Calculations on intermetallic La4MgAl2 [R-3m] with DFT (r2SCAN) yield a mean Bader charge (La) of 0.87 e, a mean Bader charge (Mg) of 0.46 e and a mean Bader charge (Al) of -1.98 e.

With DFT (r2SCAN), we obtain for Ca2Pb3(AsO4)3Cl [P63/m] a mean Bader charge (Ca) of 1.67 e, a mean Bader charge (Pb) of 1.48 e, a mean Bader charge (As) of 2.78 e, a mean Bader charge (O) of -1.28 e and a mean Bader charge (Cl) of -0.74 e.

With DFT (r2SCAN), we obtain for Ca5Ge3F [I4/mcm] a mean Bader charge (Ca) of 1.37 e, a mean Bader charge (Ge) of -1.99 e and a mean Bader charge (F) of -0.91 e.

Calculations on BaCo2B2 (barium cobalt boride) [I4/mmm] with DFT (r2SCAN) yield a mean Bader charge (Ba) of 1.22 e, a mean Bader charge (Co) of -0.08 e and a mean Bader charge (B) of -0.53 e.

With DFT (r2SCAN), we obtain for LaPt3Ge (lanthanum platinum germanide) [Cmcm] a mean Bader charge (La) of 1.73 e, a mean Bader charge (Pt) of -0.77 e and a mean Bader charge (Ge) of 0.57 e.

Calculations on intermetallic Ba2AgGa [P21/m] with DFT (r2SCAN) yield a mean Bader charge (Ba) of 1.08 e, a mean Bader charge (Ag) of -1.03 e and a mean Bader charge (Ga) of -1.14 e.

With DFT (r2SCAN), we obtain for MoRu3P2 (molybdenum ruthenium phosphide) [Pmc21] a mean Bader charge (Mo) of 0.91 e, a mean Bader charge (Ru) of -0.06 e and a mean Bader charge (P) of -0.37 e.

Calculations on intermetallic La8Ir3Pt2 [P-1] with DFT (r2SCAN) yield a mean Bader charge (La) of 1.26 e, a mean Bader charge (Ir) of -2.01 e and a mean Bader charge (Pt) of -2.03 e.

With DFT (r2SCAN), we obtain for intermetallic Zr3ZnGa3 [C2/m] a mean Bader charge (Zr) of 1.35 e, a mean Bader charge (Zn) of -0.59 e and a mean Bader charge (Ga) of -1.15 e.

With r²SCAN+rVV10, we obtain for Rb5Cl2F3 [C2/m] a mean Bader charge (Rb) of 0.87 e, a mean Bader charge (Cl) of -0.85 e and a mean Bader charge (F) of -0.88 e.

Calculations on α-KrF2 with r²SCAN+rVV10 yield a mean Bader charge (Kr) of 0.98 e and a mean Bader charge (F) of -0.49 e.

Calculations on Sc2Co3Ge5 (scandium cobalt germanide) [C2/c] with DFT (r2SCAN) yield a mean Bader charge (Sc) of 1.58 e, a mean Bader charge (Co) of -0.44 e and a mean Bader charge (Ge) of -0.37 e.

Calculations on intermetallic Sc3AgGa2 [P-3m1] with DFT (r2SCAN) yield a mean Bader charge (Sc) of 1.46 e, a mean Bader charge (Ag) of -1.36 e and a mean Bader charge (Ga) of -1.51 e.

With r²SCAN+rVV10, we obtain for SrEuZnTe3 [Cmcm] a mean Bader charge (Sr) of 1.50 e, a mean Bader charge (Eu) of 1.39 e, a mean Bader charge (Zn) of 0.49 e and a mean Bader charge (Te) of -1.13 e.

With DFT (r2SCAN), we obtain for Sc5Ga2Te [I4/mcm] a mean Bader charge (Sc) of 1.26 e, a mean Bader charge (Ga) of -2.08 e and a mean Bader charge (Te) of -1.92 e.

Calculations on Ca2MgZn3Ge4 (calcium magnesium zinc germanide) [P-4m2] with DFT (r2SCAN) yield a mean Bader charge (Ca) of 1.42 e, a mean Bader charge (Mg) of 1.56 e, a mean Bader charge (Zn) of -0.01 e and a mean Bader charge (Ge) of -1.09 e.

Calculations on Y2MnGe3 (yttrium manganese germanide) [Pmm2] with DFT (r2SCAN) yield a mean Bader charge (Y) of 1.65 e, a mean Bader charge (Mn) of -0.11 e and a mean Bader charge (Ge) of -1.06 e.

Calculations on ZnIrTaO6 [P42nm] with DFT (r2SCAN) yield a mean Bader charge (Zn) of 1.43 e, a mean Bader charge (Ir) of 2.13 e, a mean Bader charge (Ta) of 3.03 e and a mean Bader charge (O) of -1.10 e.

Calculations on PdIrSe4 (palladium iridium selenide) [P2/m] with r²SCAN+rVV10 yield a mean Bader charge (Pd) of 0.26 e, a mean Bader charge (Ir) of 0.25 e and a mean Bader charge (Se) of -0.13 e.

Calculations on In2Ti3Se6 (indium titanium selenide) [P-1] with DFT (r2SCAN) yield a mean Bader charge (In) of 0.72 e, a mean Bader charge (Ti) of 1.63 e and a mean Bader charge (Se) of -1.06 e.

With DFT (r2SCAN), we obtain for TaNb2W2 [Cmcm] a mean Bader charge (Ta) of 0.49 e, a mean Bader charge (Nb) of 0.51 e and a mean Bader charge (W) of -0.75 e.

Calculations on Rb8PaO6 (rubidium protactinium oxide) [R-3] with r²SCAN+rVV10 yield a mean Bader charge (Rb) of 0.70 e, a mean Bader charge (Pa) of 2.84 e and a mean Bader charge (O) of -1.38 e.

With DFT (r2SCAN), we obtain for La3GaOS5 [Pnma] a mean Bader charge (La) of 1.99 e, a mean Bader charge (Ga) of 1.32 e, a mean Bader charge (O) of -1.34 e and a mean Bader charge (S) of -1.19 e.

With DFT (r2SCAN), we obtain for Ti3Cu2 [I4/mmm] a mean Bader charge (Ti) of 0.50 e and a mean Bader charge (Cu) of -0.76 e.